Simulation summary

| formula | symmetry | case | method | result |
|---|---|---|---|---|
| La₂Zn₅Al | Cmcm | - | r2SCAN meta-GGA | electronic density of states at the Fermi level N(EF) 0.54 per eV per atom |
| CmH₂I | R-3m | - | r²SCAN+rVV10 | dNN(Cm–H) 2.27 Å; dNN(Cm–I) 3.16 Å |
| Zn2MnO3 | Cc | - | r²SCAN+U | ratio of bulk modulus to shear modulus 4.03; longitudinal sound velocity 5.92 km/s; shear wave velocity 2.56 km/s; average sound speed v_avg 2.89 km/s; Debye temperature TD 373 K; κ_min 1.2 W/(m K) |
| Ce₄IrBr₅ | C2/m | - | r²SCAN+U | plasma frequency 0.68 eV; RMS Fermi velocity 2.24 ×10⁵ m/s; figure of merit ρ0λ 268 ×10⁻¹⁶ Ω m²; plasma frequency along the direction where it is lowest 0.16 eV; maximum plasma frequency 1.13 eV; electrical resistivity times electron mean free path (ρ·λ) for transport along the best axis 101 ×10⁻¹⁶ Ω m² |
| Sc5MgIr6 | Immm | 193Ir Mössbauer spectrum | r2SCAN meta-GGA | ⟨δ⟩ relative to Ir metal 0.88 mm/s |
| Rb₂RuCl₅ | P4/mmm | - | r²SCAN+rVV10 | formation energy per atom -1.57 eV/atom |
| Mg₄PdPt₂ | R-3m | - | r2SCAN meta-GGA | volume-normalised absorption cross-section of a small spherical particle in water over 400–700 nm 21 μm²/μm³; volume-normalised absorption cross-section of a small spherical particle in water over 700–1350 nm 3.5 μm²/μm³ |
| PuCoBC | P4/nmm | - | r2SCAN meta-GGA | Pu magnetic moment 3.85 Bohr magnetons; C magnetic moment -0.13 Bohr magnetons |